Formula	Symmetry	System	Method	Remark	Result	lab value
Mg₂GaGe	No. 38	-	HSE	doubtful: it includes the strain energy of another functional's geometry	heat of formation -0.17 eV/atom	-
Mo2Co2PtNi	P4/mmm	-	GGA-PBEsol	-	frequency of the lowest Γ-point optical mode (negative values denote imaginary frequencies) 86.65 1/cm	-
CsCuS	No. 63	-	MACE-MPA-0 (machine-learned potential)	-	Hill-averaged shear modulus G_H 5.46 GPa; VRH-averaged elastic modulus E 14.62 GPa; Poisson's ratio from the Hill-averaged bulk and shear moduli 0.339; longitudinal sound velocity v_l (polycrystalline) 2.654 km/s; v_t (polycrystal) 1.310 km/s; θ_D^el 128.3 K	-
V₃S₂	No. 139	-	rev-vdW-DF2	without LO-TO splitting	highest phonon wavenumber at q = 0 (without LO–TO splitting) 401 1/cm	-
MgGaBi	F-43m	-	DFT-LDA	-	calculated smallest direct gap 0.323 eV	-
MgScNO	No. 123	under 2.5 GPa pressure	HSE	-	calculated smallest direct gap 1.959 eV	-
InGa₂Al₃As₆	No. 156	-	PET-OMAD-S (machine-learned potential)	-	heat of formation -0.33 eV/atom	-
Sn₃CdSSe₃	No. 160	-	DFT-LDA	doubtful: the gap is so narrow that the bands may be inverted	m_h* (harmonic average over directions) 0.262 mₑ	-
Ta₅ZrCN₂	No. 156	-	GGA-PBEsol	without LO-TO splitting	highest phonon wavenumber at q = 0 (without LO–TO splitting) 659 1/cm	-
Cs₂SrMnBr₆	No. 225	-	GGA-PBEsol	-	max. atomic spin moment m_s 4.458 Bohr magnetons	-
GaAl3As2PSb	Pm	-	HSE	-	frequency of the lowest Γ-point optical mode (negative values denote imaginary frequencies) 59.56 1/cm	-
AgInSn	No. 131	-	r2SCAN+D3(BJ)+SOC	-	heat of formation 0.02 eV/atom	-
La₂Rh₄ZnIn₅	No. 65	-	SG4	doubtful	density of states within about 0.4 eV of the Fermi energy 0.680 states/eV per atom	-
trinickel nitride	No. 182	+2.4% biaxial strain parallel to (101̄0)	HSE	-	V/N 9.8 A^3/atom	-
Mg2TiGa	P4/mmm	-	DFT-LDA	-	heat of formation -0.13 eV/atom	-
ZrPtSe₂Te₂	No. 6	-	rVV10	-	density of states within about 0.4 eV of the Fermi energy 0.240 states/eV per atom	-
SrPbO₂	No. 59	-	r²SCAN	without LO-TO splitting	highest phonon wavenumber at q = 0 (without LO–TO splitting) 620 1/cm	-
RbAlSbH	No. 156	-	GAM	-	V/N 28.5 A^3/atom	-
GeBi₄Te₇	No. 164	-	DFT-LDA	without LO-TO splitting	highest phonon wavenumber at q = 0 (without LO–TO splitting) 151 1/cm	-
FeSi-type manganese silicide	-	+2.25% biaxial strain parallel to (001)	GGA-PBEsol	-	net spin moment 0.47 μ_B/atom	unstrained MnSi (P213): saturation moment per atom 0.2 μB (magnetization measurement)
SnGe4	Imma	+1.2% biaxial strain in the (100) plane	PET-OMat-S (machine-learned potential)	-	frequency of the lowest Γ-point optical mode (negative values denote imaginary frequencies) 45.69 1/cm	-
ZrTaRu2	P4/mmm	-	HSE	-	density of states within about 0.2 eV of the Fermi energy 0.447 states/eV per atom	-
CaBiN	No. 59	-	rev-vdW-DF2	-	V/N 22.0 A^3/atom	-
Y2CoGe	Amm2	-	PET-OMat-S (machine-learned potential)	-	Hill-averaged shear modulus G_H 26.52 GPa; VRH-averaged elastic modulus E 70.93 GPa; Poisson's ratio from the Hill-averaged bulk and shear moduli 0.337; longitudinal sound velocity v_l (polycrystalline) 4.253 km/s; v_t (polycrystal) 2.107 km/s; θ_D^el 253.2 K	-